At the PBEsol level, the band of the umbrella of CH3 bonded to N (mixed with the antisymmetric deformation of CH3 bonded to Si; 2 modes per cell) at the reacting site after the step SiMe3(NMe2) → SiMe3* + NMe2* on clean silicon (100) surface with p(2×2) dimer buckling (1.2 nm² cell) (remark: the product may have lower forms) shows an intensity-weighted mean harmonic frequency of 1389 cm⁻¹.
According to PBEsol, the band of the O-H stretch of OH bonded to Si (2 modes per cell) at the reacting site before the step O-H* + SiMe2(NMe2)2 → O-SiMe(NMe2)2* + CH4 on amorphous SiO2 with a surface OH density of 4.1 nm⁻² (1.5 nm² cell) (remark: such values missed their lab check in r2SCAN+rVV10; one small patch, and a learned potential made the glass) has an intensity-weighted mean harmonic frequency of 3743 cm⁻¹.